- ScBiSe3 (space group P21/m), (010) surface, 7.9 Å film: DFT-HSE06 ionization energy 6.1 eV
- Fr2RbNbTe4 (space group I-42m, #121), (100) facet, film thickness 9.2 Å: DFT-r2SCAN (remark: doubtful: the cells may differ in a second way, such as a distortion that only some of them made, so their differences needn't come from the stated change) ionization energy 5.0 eV
- orthorhombic ZnGeN2 (space group Pna2_1, #33), (010) facet, film thickness 6.4 Å: DFT-PBEsol ionization energy 6.0 eV
- Sb2STe2, neutral S vacancy (6-fold site) in a sheet, 40-atom cell: DFT-HSE06 (remark: doubtful: the cells may differ in a second way, such as a distortion that only some of them made, so their differences needn't come from the stated change) ionization energy 5.6 eV
- Ga2Al3P5 (space group C2, #5), (100) facet, film thickness 8.6 Å: PBEsol+D3(BJ) ionization energy 5.1 eV
- Mg5SSe4 (space group Immm, #71), (010) facet, film thickness 5.4 Å: r2SCAN+D3(BJ) ionization energy 5.7 eV
- Pt2S3Se (space group C2/m), sheet, 2 layers: OFR2 ionization energy 5.7 eV
- Mg2HfO4 (space group C2/m), (100) surface, 5.3 Å film: DFT (LDA) ionization energy 6.2 eV
- KHBr2 (space group I4/mcm, #140), (100) facet, film thickness 3.6 Å: TASK ionization energy 7.2 eV
- InClBr2 (space group C2, #5), sheet, layer count 2: r2SCAN+D3(BJ) ionization energy 7.7 eV
- Sn3O4 (space group P2_1/c, #14), sheet, layer count 2: HSE06+D3 ionization energy 5.5 eV
- Na2ScO6I (space group R-3), (11-20) surface, 11.0 Å film: r2SCAN+D3(BJ) ionization energy 6.5 eV
- Y2NBi (space group P4/nmm, #129), (100) facet, film thickness 4.5 Å: DFT-r2SCAN ionization energy 3.7 eV
- CuBiS2 (space group R-3m), (11-20) surface, 10.4 Å film: r2SCAN+rVV10 ionization energy 5.0 eV
- BiGaSe3 (space group P2_1/m, #11), (010) facet, film thickness 11.7 Å: DFT (LDA) (remark: doubtful: the cells may differ in a second way, such as a distortion that only some of them made, so their differences needn't come from the stated change) ionization energy 5.5 eV
- Cs5HBr4 (space group I4/mmm), (100) surface, 10.1 Å film: HISS+SOC ionization energy 4.7 eV